* orthorhombic Pd₈GeBi₂ (space group Immm, orthorhombic): r²SCAN interband part of Im ε(ω) at a photon energy of 3 eV 9.9, interband part of Im ε(ω) at a photon energy of 5 eV 7.3
* monoclinic La₄IrPtAg₂ (space group P2/m, monoclinic): r²SCAN interband part of Im ε(ω) at a photon energy of 0.5 eV 53, interband part of Im ε(ω) at a photon energy of 0.75 eV 43, interband part of Im ε(ω) at a photon energy of 1 eV 35, interband part of Im ε(ω) at a photon energy of 1.25 eV 33, interband part of Im ε(ω) at a photon energy of 1.5 eV 30, interband part of Im ε(ω) at a photon energy of 2 eV 10
* Sr2PtSbN (space group P4/mmm): r²SCAN+rVV10 interband part of Im ε(ω) at a photon energy of 3 eV 9.9, interband part of Im ε(ω) at a photon energy of 5 eV 5.5
* Heusler ScAu₂In: r²SCAN interband part of Im ε(ω) at a photon energy of 3 eV 11, interband part of Im ε(ω) at a photon energy of 5 eV 8.5
* SrCaAg2Bi2 (space group P-3m1): r²SCAN+rVV10 interband part of Im ε(ω) at a photon energy of 0.5 eV 5.5, interband part of Im ε(ω) at a photon energy of 0.75 eV 5.4, interband part of Im ε(ω) at a photon energy of 1 eV 6.2, interband part of Im ε(ω) at a photon energy of 1.25 eV 6.9, interband part of Im ε(ω) at a photon energy of 1.5 eV 7.2, interband part of Im ε(ω) at a photon energy of 2 eV 19
* orthorhombic La₄SbAs₃ (space group Pmmm, orthorhombic): r²SCAN+rVV10 interband part of Im ε(ω) at a photon energy of 0.5 eV 8.7, interband part of Im ε(ω) at a photon energy of 0.75 eV 11, interband part of Im ε(ω) at a photon energy of 1 eV 9.8, interband part of Im ε(ω) at a photon energy of 1.25 eV 9.2, interband part of Im ε(ω) at a photon energy of 1.5 eV 9.3, interband part of Im ε(ω) at a photon energy of 2 eV 8.3
* rhombohedral BaPtSn₂ (space group R3̄m, rhombohedral): r²SCAN interband part of Im ε(ω) at a photon energy of 3 eV 11, interband part of Im ε(ω) at a photon energy of 5 eV 7.2
* tetragonal MgMo₄Rh₅ (space group P4/mmm, tetragonal): r²SCAN interband part of Im ε(ω) at a photon energy of 3 eV 25, interband part of Im ε(ω) at a photon energy of 5 eV 9.5